With PBEsol, we obtain for Hg1 Se2 Sn1 Te2 Zn2 in P1 a hole mass (harmonic mean over directions) of 0.518 m_e.